DFT results

At the r²SCAN+rVV10 level, a (112)-oriented tetragonal Ag$_2$LiS$_4$V surface (space group I-4, tetragonal) shows a surface energy γ of 0.47 J m-2.
At the r²SCAN+rVV10 level, a (110)-oriented cubic CLa$_3$Sn surface (space group Pm-3m, cubic) (remark: perhaps lowered by a distortion) shows a surface energy γ of 0.99 J m-2.
According to r²SCAN+rVV10, a (301)-oriented orthorhombic CsS$_3$W surface (space group Immm, orthorhombic) has a surface energy γ of 0.23 J m-2.
At the DFT-r2SCAN level, a (100)-oriented orthorhombic I$_5$NaSn$_2$ surface (space group Cmcm, orthorhombic) shows a surface energy γ of 0.09 J m-2.
According to DFT-r2SCAN, the (113) surface of Ba3SrCa2Mo2O12 (space group P-4m2) has a surface energy γ of 1.03 J m-2.
At the DFT-r2SCAN level, a (010)-oriented orthorhombic AlInO$_3$ surface (space group Pna2$_1$, orthorhombic) shows a surface energy γ of 1.41 J m-2.
At the DFT-r2SCAN level, a (011)-oriented orthorhombic CaIn$_4$Ir surface (space group Pmma, orthorhombic) shows a surface energy γ of 0.86 J m-2.
At the r²SCAN+rVV10 level, a (110)-oriented orthorhombic BiNiSe surface (space group Pmn2$_1$, orthorhombic) shows a surface energy γ of 0.65 J m-2.
According to DFT-r2SCAN, a (10-14)-oriented rhombohedral Ba$_2$NbO$_6$Tl surface (space group R-3, rhombohedral) has a surface energy γ of 1.02 J m-2.
At the DFT-r2SCAN level, the (110) surface of GeB4O7 (space group Pmn21) shows a surface energy γ of 0.62 J m-2.
According to DFT-r2SCAN, a (121)-oriented orthorhombic GeMnRh surface (space group Ima2, orthorhombic) has a surface energy γ of 1.62 J m-2.
At the DFT-r2SCAN level, a (0001)-oriented hexagonal La$_3$Lu$_3$MoSb$_2$ surface (space group P-62m, hexagonal) shows a surface energy γ of 1.05 J m-2.
At the r²SCAN+rVV10 level, a (001)-oriented tetragonal As$_4$NiSn$_3$ surface (space group I-42m, tetragonal) (no spin) shows a surface energy γ of 0.70 J m-2.
At the r²SCAN+rVV10 level, a (120)-oriented orthorhombic CdLi$_2$SiTe$_4$ surface (space group Pmn2$_1$, orthorhombic) shows a surface energy γ of 0.31 J m-2.
At the DFT-r2SCAN level, a (001)-oriented tetragonal AlAs$_4$CuSi$_2$ surface (space group I-4, tetragonal) (remark: may be polar) shows a surface energy γ of 0.94 J m-2.
According to DFT-r2SCAN, a (02-21)-oriented rhombohedral HfK$_8$Nb$_7$O$_{24}$ surface (space group R3m, rhombohedral) has a surface energy γ of 0.99 J m-2.